Computed values

Crystal; Case; Method; Work function φ [eV]
indium; slab model of the (001) surface, ca. 12 Å thick, outermost indium exchanged for gold; DFT (PBEsol); 3.88